Calculated properties

r²SCAN run on Cu4K3S8 in Imm2 finished: S-p fraction of N(E_F) = 89 %